Simulation summary

We ran DFT-r2SCAN on NiCu4Be7 in R-3m and found that its formation enthalpy is -0.1 eV/atom.